When InGaS2 (#2) is calculated with HSE06, the computed bandgap energy is 2.45 eV.
We ran r²SCAN+rVV10 on SnI3F (#160) and found that its computed bandgap energy is 1.66 eV.
When TlF (P4/nmm) is calculated with G0W0 with spin-orbit coupling, the computed bandgap energy is 4.53 eV.
We ran HSE06 with spin-orbit coupling on LiSr2CuN2 (#47) and found that its computed bandgap energy is 1.19 eV.
We ran HSE06 on Li2MoO3(OH)2 (#9) and found that its computed bandgap energy is 4.33 eV.
When LiInTe2 (I-42d) is measured, the band gap is 1.5 eV (tetragonal, direct). When chalcopyrite LiInTe2 (I-42d) is calculated with r²SCAN+rVV10, the computed bandgap energy is 1.93 eV.
We ran HSE06 on GeOF2 (#9) and found that its computed bandgap energy is 5.01 eV.
We ran HSE06 on AgZn2GaSe4 (#121) and found that its computed bandgap energy is 1.84 eV.
We ran DD-r²SCANH with spin-orbit coupling on Th2(CN2)N2 (#64) and found that its computed bandgap energy is 3.95 eV.
We ran LDA on Ta2Si2CN4 (#164) and found that its computed bandgap energy is 0.00 eV.
We ran HSE06 on Na2HgI4 (#115) and found that its computed bandgap energy is 2.16 eV.
When La2MgH4O2 (I4/mmm) is calculated with r2SCAN, the computed bandgap energy is 0.49 eV.